[PBEsol on r2SCAN+rVV10 geometries] slab model of the orthorhombic Pca21 Hf0.5Zr0.5O2 (001) surface (free-standing, 6 cation layers), c-axis polar, Hf and Zr planes alternating, (1×2) cell, 2 OH⁻ adsorbed at the positive polar face and 2 H⁺ at the negative polar face, 2 La substituted for Hf and 1 O vacancy in each 53 Å² cell, dopants in the first cation layer of the positive polar face (remark: the same calculation in r2SCAN+rVV10 missed its lab check; includes a lasting rearrangement of the host; includes a rearrangement of a face with the dopants in the middle): E_seg vs. slab center (negative favors segregation) = -0.769 eV per La